Simulation summary

compound & case & theory & remark & result \\
\hline
a bilayer of SnSSe (Se-Sn-S from the bottom) on SnS2 sliding from AbC AcB to AbC BaC stacking & sites lettered from the bottom, anions in capitals, strained to a common lattice & LDA & not checked against measurements & peak shear stress τ$_{max}$, sliding from the AbC AcB stacking 545 MPa \\
bilayer of ZrSSe (S-Zr-Se from the bottom) on GaSe sliding from AbbA BcA to AbbA CaB stacking & stacking listed bottom to top, anions in uppercase, layers strained to a common in-plane lattice constant & r2SCAN+rVV10 & not checked against measurements; the shear stress is rough & peak interlayer shear stress (out of AbbA BcA stacking) 338 MPa \\
bilayer of MoSiGeN4 (N-Si-N-Mo-N-Ge-N from the bottom) on MoSi2N4 sliding from AbBcBbA BcCaCcB to AbBcBbA CaAbAaC stacking & stacking listed bottom to top, anions in uppercase, layers strained to a common in-plane lattice constant & LDA & not checked against measurements & peak interlayer shear stress (out of AbBcBbA BcCaCcB stacking) 437 MPa \\
parallel bilayer of CdI2-type ZnBr2 on PtSe2 sliding from AbC AbC to AbC BcA stacking & stacking listed bottom to top, anions in uppercase, layers strained to a common in-plane lattice constant & r2SCAN+rVV10 & not checked against measurements; the shear stress is rough & peak interlayer shear stress (out of AbC BcA stacking) 296 MPa \\
bilayer of MoSSe (Se-Mo-S from the bottom) over MoSSe (S-Mo-Se from the bottom) along the sliding path from AbA BcB to AbA CaC & P = 2 GPa along the layer normal, ABC notation starting at the bottom, uppercase for anion sites & r2SCAN+rVV10 & not checked against measurements & maximum interfacial shear stress between the sliding layers 721 MPa; 2D elastic coefficient C11 for an individual layer 132.2 N/m; 2D elastic coefficient C12 for an individual layer 31.5 N/m \\
bilayer of MoSiGeN4 (N-Ge-N-Mo-N-Si-N from the bottom) on MoSiGeN4 (N-Si-N-Mo-N-Ge-N from the bottom) sliding from AbBcBbA BaAcAaB to AbBcBbA CbBaBbC stacking & atomic planes listed from the bottom, A/B/C for anions and a/b/c for cations & r2SCAN+rVV10 & not checked against measurements & peak interlayer shear stress (out of AbBcBbA BaAcAaB stacking) 1137 MPa \\
bilayer of HfSSe (S-Hf-Se from the bottom) on HfSSe (Se-Hf-S from the bottom) sliding from AcB CbA to AcB AcB stacking & atomic planes listed from the bottom, A/B/C for anions and a/b/c for cations & r2SCAN+rVV10 & not checked against measurements & peak interlayer shear stress (out of AcB AcB stacking) 402 MPa \\
AbBcBbA BcCaCcB → AbBcBbA CaAbAaC interlayer slide in parallel bilayer MoSi$_2$N$_4$ & anion sites in capitals, lowest plane first, at a biaxial strain of -4% & r2SCAN+rVV10 & not checked against measurements & maximum interfacial shear stress between the sliding layers 430 MPa; 2D elastic coefficient C11 for an individual layer 725.1 N/m; 2D elastic coefficient C12 for an individual layer 249.2 N/m \\